Compound; Space group; Functional; Remark; Energy of mixing ΔE_mix (reference states: Zn2SiO4 and Zn2SnO4, both in space group I-42d) [meV/atom]
Zn4SnSiO8; I-4, #82; PBEsol; doubtful: the cell and its end members may not have kept one structure; 33.60